Sr6CoRuSi in Cmcm, #63 was studied in r2SCAN, where its largest atomic moment equals 1.85 μB, its magnetisation equals 0.00 T, its size of the spin polarisation at Fermi level equals 0.00 % and its lead of parallel spins over the best other order equals -27 meV per magnetic atom.
Cu2CdMnIn2O6 in Pm, #6 was studied in r2SCAN+U, where its largest atomic moment equals 3.97 μB, its magnetisation equals 0.00 T and its lead of parallel spins over the best other order equals -48 meV per magnetic atom.
Fe2GaAl in I4/mmm, #139 was studied in r2SCAN, where its largest atomic moment equals 2.47 μB, its magnetisation equals 0.00 T, its size of the spin polarisation at Fermi level equals 0.00 % and its lead of parallel spins over the best other order equals -123.6 meV per magnetic atom.
Within r2SCAN+U, CaLaW2O7 in C2/c, #15 is found to have a largest atomic moment of 0.95 μB, a magnetisation of 0.24 T and a lead of parallel spins over the best other order of 25 meV per magnetic atom.
CaVO2 in Fd-3m, #227 was studied in r2SCAN, where its largest atomic moment equals 2.13 μB, its magnetisation equals 0.00 T and its lead of parallel spins over the best other order equals -202 meV per magnetic atom.
Within r2SCAN, La2NiInO6 in P2_1/c, #14 (remark: the magnetic order is undecided) is found to have a largest atomic moment of 0.92 μB, a magnetisation of 0.09 T and a lead of parallel spins over the best other order of 0.0 meV per magnetic atom.
SnMoN in P4/nmm, #129 was studied in r2SCAN+rVV10 (remark: the magnetic order is undecided), where its largest atomic moment equals 0.82 μB, its magnetisation equals 0.30 T, its size of the spin polarisation at Fermi level equals 12 % and its lead of parallel spins over the best other order equals 2 meV per magnetic atom.
Within r2SCAN, Ni3Fe5AlCr3O15N in Cm is found to have a largest atomic moment of 3.77 μB and a lead of parallel spins over the best other order of -232.4 meV per magnetic atom.
Within r2SCAN+U+rVV10, MoF4 in P2_1/c, #14 (remark: the magnetic order is undecided) is found to have a largest atomic moment of 1.04 μB, a magnetisation of 0.36 T and a lead of parallel spins over the best other order of 0.0 meV per magnetic atom.
SrMo2O5 in C2/m, #12 was studied in r2SCAN, where its largest atomic moment equals 1.23 μB, its magnetisation equals 0.00 T and its size of the spin polarisation at Fermi level equals 0.00 %.
LiBa4MnW2O12 in P3m1, #156 was studied in r2SCAN+U (remark: the magnetic order is undecided), where its largest atomic moment equals 4.14 μB, its magnetisation equals 0.00 T and its lead of parallel spins over the best other order equals -2 meV per magnetic atom.
Within r2SCAN+U, Cu2SeO6 in P-1, #2 is found to have a largest atomic moment of 0.72 μB, a magnetisation of 0.00 T and a lead of parallel spins over the best other order of -9 meV per magnetic atom.
Within r2SCAN, Fe3IrO6 in Ia-3, #206 is found to have a largest atomic moment of 3.78 μB, a magnetisation of 0.00 T and a lead of parallel spins over the best other order of -161 meV per magnetic atom.
Within r2SCAN+rVV10, CuHfSnO5 in Cc, #9 (remark: the magnetic order is undecided) is found to have a largest atomic moment of 0.71 μB, a magnetisation of 0.12 T and a lead of parallel spins over the best other order of 1 meV per magnetic atom.
Within r2SCAN, Ni2Pt3 in P-3m1, #164 is found to have a largest atomic moment of 1.12 μB, a magnetisation of 0.00 T, a size of the spin polarisation at Fermi level of 0.00 % and a lead of parallel spins over the best other order of -16 meV per magnetic atom.
Within r2SCAN, VMo4N6 in P6_322, #182 is found to have a largest atomic moment of 1.60 μB and a magnetisation of 0.00 T.
Within r2SCAN+rVV10, MnFeSe2I in C2/m, #12 is found to have a largest atomic moment of 4.20 μB, a magnetisation of 0.00 T and a lead of parallel spins over the best other order of -199 meV per magnetic atom.
Within r2SCAN, KNaTc2O6 in Fm-3m, #225 is found to have a largest atomic moment of 0.57 μB, a magnetisation of 0.00 T, a size of the spin polarisation at Fermi level of 0.00 % and a lead of parallel spins over the best other order of -28 meV per magnetic atom.
V2Sn in I4/mmm, #139 was studied in r2SCAN, where its largest atomic moment equals 1.73 μB, its magnetisation equals 0.00 T and its lead of parallel spins over the best other order equals -124 meV per magnetic atom.
NaV3O5 in Cmcm, #63 was studied in r2SCAN, where its largest atomic moment equals 1.46 μB, its magnetisation equals 0.00 T and its lead of parallel spins over the best other order equals -111 meV per magnetic atom.
Within r2SCAN+rVV10, Nb3MnP4 in P-6m2 is found to have a largest atomic moment of 3.03 μB, a magnetisation of 0.00 T, a size of the spin polarisation at Fermi level of 0.00 % and a lead of parallel spins over the best other order of -36 meV per magnetic atom.
Within r2SCAN+U+rVV10, Cu2CoSbO5 in C2/m, #12 is found to have a largest atomic moment of 2.62 μB, a magnetisation of 0.00 T and a lead of parallel spins over the best other order of -9 meV per magnetic atom.
Within r2SCAN, ZrCo2Zn in Fm-3m, #225 is found to have a largest atomic moment of 1.30 μB, a magnetisation of 0.00 T, a size of the spin polarisation at Fermi level of 0.00 % and a lead of parallel spins over the best other order of -106 meV per magnetic atom.
Y2Mn2O5 in P-4m2 was studied in r2SCAN+U, where its largest atomic moment equals 4.02 μB, its magnetisation equals 0.00 T and its lead of parallel spins over the best other order equals -90 meV per magnetic atom.